ZnPb3S4 (Pm-3m) by SCAN (remark: doubtful: it includes the strain energy of another functional's geometry) → energy of mixing from PbS and ZnS in the Fm-3m structure 154.4 meV/atom
Zn3PbS4 (Pm-3m) by r2SCAN (remark: doubtful: the cell and its end members may not have kept one structure) → energy of mixing from PbS and ZnS in the Fm-3m structure 191.2 meV/atom